## monoclinic AsSe2 (No. 5)
r2SCAN+rVV10 results
mass density: 4.87 g/cm³
ΔE vs. competing phases: 15 meV atom⁻¹
crystal binding energy relative to isolated atoms: 2.92 eV per atom

## tetragonal ZnBeSi2P4 (No. 82)
r2SCAN results
mass density: 2.97 g/cm³
ΔE vs. competing phases: 10 meV atom⁻¹
crystal binding energy relative to isolated atoms: 3.94 eV per atom